Within r2SCAN, the (010) surface plane of ordered Ta0.25Nb0.75O2 (space group Cmmm, #65) (3.5-Å-thick slab) is found to have an electronic density of states near the Fermi level (within about 0.2 eV) of 0.531 states/eV per atom.
Within RPBE, tetrataenite (NiFe) is found to have an electronic density of states near the Fermi level (within about 0.2 eV) of 0.600 states/eV per atom, a mean carrier speed at the Fermi energy of 4.705 10⁵ m/s, a spin polarisation near the Fermi level of -36.68 % and a largest on-site spin moment of 2.585 Bohr magnetons. In experiments on Fe0.5Ni0.5 (alloy, Fm-3m), the ordered moment is 2.54 μB (single crystal, for Fe, 300 K, disordered, neutron scattering).